crystal, space group, system, theory, E_surf [J/m²]
harmunite (calcium ferrite), -, "(100)-oriented surface, Ca-terminated, with O beneath", r2SCAN+U, 1.41
Cd(NH3)2B6O10N2H6(010) slab, No. 43, "H-terminated, with 2 H, N, H, H and N beneath", r2SCAN+rVV10, 0.57